DFT results

SrCaMgPAs (space group Cmc2$_{1}$), N atom occupying a P lattice site, 1 out of 6 | M08-HX | calculated widest gap near the Fermi level 3.677 eV | calculated gap between filled and empty levels 3.677 eV
GaF$_{3}$ (space group Cmcm), neutral F-site vacancy (site 2 of 4), 24-atom supercell | HSE06 hybrid DFT | calculated widest gap near the Fermi level 4.950 eV | calculated gap between filled and empty levels 0.963 eV | net spin moment of the cell 1 μB | largest spin moment on one atom 0.078 μB [lab value: undoped GaF3 (R-3c): band gap 9.8 eV]